| Formula | Space group | Case | Method | Energy of formation [eV] |
|---|---|---|---|---|
| monoclinic GaB2As3 | Cm | neutral boron vacancy, 30-atom cell, from the pure elements | r2SCAN meta-GGA | 2.01 |